compound, symmetry, case, theory, remark, result
3C-SiC, -, "ruthenium substitutional on carbon (Ru_C), uncharged defects, concentration 1×10^20 cm^-3", HSE06 (partly with r2SCAN force constants) + T-matrix and Boltzmann transport, "the same calculation in r2SCAN missed its lab check; from a small supercell, whose images affect the defect strongly", mean phonon-defect scattering rate τ⁻¹ at a frequency of 2 THz 2.4 ns⁻¹; mean phonon-defect scattering rate τ⁻¹ at a frequency of 3 THz 730 ns⁻¹; mean phonon-defect scattering rate τ⁻¹ at a frequency of 4 THz 35 ns⁻¹; mean phonon-defect scattering rate τ⁻¹ at a frequency of 6 THz 39 ns⁻¹; mean phonon-defect scattering rate τ⁻¹ at a frequency of 8 THz 140 ns⁻¹; mean phonon-defect scattering rate τ⁻¹ at a frequency of 12 THz 120 ns⁻¹
zinc-blende GeSi, F-43m, "interstitial Fe, ordered model, neutral, 2 unpaired electrons, 1e20 defects/cm³", r2SCAN + T-matrix and Boltzmann transport, "this method missed its lab check; leaves out scattering by the defect's spin or reorientation; the real, disordered material conducts heat much less well", mean phonon-defect scattering rate τ⁻¹ at a frequency of 0.5 THz 0.0070 ns⁻¹; mean phonon-defect scattering rate τ⁻¹ at a frequency of 1 THz 0.13 ns⁻¹; mean phonon-defect scattering rate τ⁻¹ at a frequency of 1.5 THz 0.86 ns⁻¹; mean phonon-defect scattering rate τ⁻¹ at a frequency of 2 THz 4.1 ns⁻¹; mean phonon-defect scattering rate τ⁻¹ at a frequency of 3 THz 33 ns⁻¹; mean phonon-defect scattering rate τ⁻¹ at a frequency of 4 THz 31 ns⁻¹
zinc-blende AlAs, F-43m, "interstitial Mg, charge +2, no free-carrier scattering, 1e20 defects/cm³", r2SCAN + T-matrix and Boltzmann transport, this method missed its lab check on dopants that give free carriers; the defect's scattering is probably a little low, mean phonon-defect scattering rate τ⁻¹ at a frequency of 0.5 THz 0.0069 ns⁻¹; mean phonon-defect scattering rate τ⁻¹ at a frequency of 1 THz 0.14 ns⁻¹; mean phonon-defect scattering rate τ⁻¹ at a frequency of 1.5 THz 0.99 ns⁻¹; mean phonon-defect scattering rate τ⁻¹ at a frequency of 2 THz 4.6 ns⁻¹; mean phonon-defect scattering rate τ⁻¹ at a frequency of 3 THz 52 ns⁻¹; mean phonon-defect scattering rate τ⁻¹ at a frequency of 4 THz 90 ns⁻¹
cubic diamond (C), -, "sulfur substitutional (S_C), uncharged defects, concentration 1×10^20 cm^-3", HSE06 (partly with r2SCAN force constants) + T-matrix and Boltzmann transport, "the same calculation in r2SCAN missed its lab check; from a small supercell, whose images affect the defect strongly; the force constants are rough", mean phonon-defect scattering rate τ⁻¹ at a frequency of 4 THz 2.0 ns⁻¹; mean phonon-defect scattering rate τ⁻¹ at a frequency of 6 THz 15 ns⁻¹; mean phonon-defect scattering rate τ⁻¹ at a frequency of 8 THz 110 ns⁻¹; mean phonon-defect scattering rate τ⁻¹ at a frequency of 12 THz 400 ns⁻¹; mean phonon-defect scattering rate τ⁻¹ at a frequency of 16 THz 230 ns⁻¹; mean phonon-defect scattering rate τ⁻¹ at a frequency of 24 THz 130 ns⁻¹
ZnInGaO4, R3m, "nitrogen substitutional on oxygen (N_O), ordered configuration, O site (3 Ga, 1 Zn neighbors), charge state q = 0, 1 unpaired e⁻, n_def = 1 × 10²⁰ cm⁻³", r2SCAN + T-matrix and Boltzmann transport, "this method missed its lab check; leaves out scattering by the defect's spin or reorientation; the real, disordered material conducts heat much less well", mean phonon-defect scattering rate τ⁻¹ at a frequency of 0.5 THz 0.0010 ns⁻¹; mean phonon-defect scattering rate τ⁻¹ at a frequency of 1 THz 0.022 ns⁻¹; mean phonon-defect scattering rate τ⁻¹ at a frequency of 1.5 THz 0.15 ns⁻¹; mean phonon-defect scattering rate τ⁻¹ at a frequency of 2 THz 0.71 ns⁻¹; mean phonon-defect scattering rate τ⁻¹ at a frequency of 3 THz 15 ns⁻¹; mean phonon-defect scattering rate τ⁻¹ at a frequency of 4 THz 5.3 ns⁻¹
MgO, -, "indium substitutional on magnesium (In_Mg), N_defect = 1e20 cm^-3, charge state +1, free-carrier scattering omitted", HSE06 (partly with r2SCAN force constants) + T-matrix and Boltzmann transport, the same calculation in r2SCAN missed its lab check on dopants that give free carriers; the defect's scattering is probably a little low, mean phonon-defect scattering rate τ⁻¹ at a frequency of 2 THz 1.5 ns⁻¹; mean phonon-defect scattering rate τ⁻¹ at a frequency of 3 THz 11 ns⁻¹; mean phonon-defect scattering rate τ⁻¹ at a frequency of 4 THz 86 ns⁻¹; mean phonon-defect scattering rate τ⁻¹ at a frequency of 6 THz 150 ns⁻¹; mean phonon-defect scattering rate τ⁻¹ at a frequency of 8 THz 56 ns⁻¹; mean phonon-defect scattering rate τ⁻¹ at a frequency of 12 THz 150 ns⁻¹
bixbyite In2O3, Ia-3, "sodium substitutional on indium (Na_In), In site with C2 symmetry, neutral charge state, defect concentration 1 × 10²⁰ cm⁻³", r2SCAN + T-matrix and Boltzmann transport, this method missed its lab check, mean phonon-defect scattering rate τ⁻¹ at a frequency of 0.5 THz 0.11 ns⁻¹; mean phonon-defect scattering rate τ⁻¹ at a frequency of 1 THz 1.9 ns⁻¹; mean phonon-defect scattering rate τ⁻¹ at a frequency of 1.5 THz 11 ns⁻¹; mean phonon-defect scattering rate τ⁻¹ at a frequency of 2 THz 42 ns⁻¹; mean phonon-defect scattering rate τ⁻¹ at a frequency of 3 THz 69 ns⁻¹; mean phonon-defect scattering rate τ⁻¹ at a frequency of 4 THz 91 ns⁻¹
diamond cubic Si, Fd-3m, "S on Si's site, charge +2, no free-carrier scattering, 1e20 defects/cm³", r2SCAN + T-matrix and Boltzmann transport, this method missed its lab check on dopants that give free carriers, mean phonon-defect scattering rate τ⁻¹ at a frequency of 1 THz 0.030 ns⁻¹; mean phonon-defect scattering rate τ⁻¹ at a frequency of 1.5 THz 0.16 ns⁻¹; mean phonon-defect scattering rate τ⁻¹ at a frequency of 2 THz 0.57 ns⁻¹; mean phonon-defect scattering rate τ⁻¹ at a frequency of 3 THz 4.2 ns⁻¹; mean phonon-defect scattering rate τ⁻¹ at a frequency of 4 THz 31 ns⁻¹; mean phonon-defect scattering rate τ⁻¹ at a frequency of 6 THz 38 ns⁻¹
zinc-blende GaAs, F-43m, "H on As's site, charge +2, H relaxed off the site, no free-carrier scattering, 1e20 defects/cm³", HSE06 (partly with r2SCAN force constants) + T-matrix and Boltzmann transport, "the same calculation in r2SCAN missed its lab check on dopants that give free carriers; the defect's scattering is probably a little low; rough, as an atom is too loosely held to be harmonic", mean phonon-defect scattering rate τ⁻¹ at a frequency of 0.5 THz 0.44 ns⁻¹; mean phonon-defect scattering rate τ⁻¹ at a frequency of 1 THz 10 ns⁻¹; mean phonon-defect scattering rate τ⁻¹ at a frequency of 1.5 THz 89 ns⁻¹; mean phonon-defect scattering rate τ⁻¹ at a frequency of 2 THz 130 ns⁻¹; mean phonon-defect scattering rate τ⁻¹ at a frequency of 3 THz 100 ns⁻¹; mean phonon-defect scattering rate τ⁻¹ at a frequency of 4 THz 85 ns⁻¹
sapphire (Al2O3), -, "niobium substitutional on aluminum (Nb_Al), defect density 1e20 cm-3, -1 charge state, 3 unpaired spins, electron-phonon scattering not included", r2SCAN + T-matrix and Boltzmann transport, this method missed its lab check on dopants that give free carriers; the defect's scattering is probably a little low; leaves out scattering by the defect's spin or reorientation, mean phonon-defect scattering rate τ⁻¹ at a frequency of 2 THz 1.4 ns⁻¹; mean phonon-defect scattering rate τ⁻¹ at a frequency of 3 THz 10 ns⁻¹; mean phonon-defect scattering rate τ⁻¹ at a frequency of 4 THz 72 ns⁻¹; mean phonon-defect scattering rate τ⁻¹ at a frequency of 6 THz 230 ns⁻¹; mean phonon-defect scattering rate τ⁻¹ at a frequency of 8 THz 150 ns⁻¹; mean phonon-defect scattering rate τ⁻¹ at a frequency of 12 THz 160 ns⁻¹
Ge, -, "oxygen substitutional (O_Ge), 1×10²⁰ defects per cm³, -1 charge state, spin 1/2, O relaxed to an interstitial-like position next to its vacated site, excluding scattering by free carriers", HSE06 (partly with r2SCAN force constants) + T-matrix and Boltzmann transport, "the same calculation in r2SCAN missed its lab check on dopants that give free carriers; leaves out scattering by the defect's spin or reorientation; from a small supercell, whose images affect the defect strongly; rough, as an atom is too loosely held to be harmonic", mean phonon-defect scattering rate τ⁻¹ at a frequency of 0.5 THz 0.24 ns⁻¹; mean phonon-defect scattering rate τ⁻¹ at a frequency of 1 THz 5.3 ns⁻¹; mean phonon-defect scattering rate τ⁻¹ at a frequency of 1.5 THz 120 ns⁻¹; mean phonon-defect scattering rate τ⁻¹ at a frequency of 2 THz 120 ns⁻¹; mean phonon-defect scattering rate τ⁻¹ at a frequency of 3 THz 100 ns⁻¹; mean phonon-defect scattering rate τ⁻¹ at a frequency of 4 THz 58 ns⁻¹
ZnO, -, "indium substitutional on zinc (In_Zn), N_defect = 1e20 cm^-3, charge state +1, free-carrier scattering omitted", r2SCAN + T-matrix and Boltzmann transport, this method missed its lab check on dopants that give free carriers; the defect's scattering is probably a little low, mean phonon-defect scattering rate τ⁻¹ at a frequency of 1.5 THz 3.0 ns⁻¹; mean phonon-defect scattering rate τ⁻¹ at a frequency of 2 THz 23 ns⁻¹; mean phonon-defect scattering rate τ⁻¹ at a frequency of 3 THz 34 ns⁻¹; mean phonon-defect scattering rate τ⁻¹ at a frequency of 4 THz 19 ns⁻¹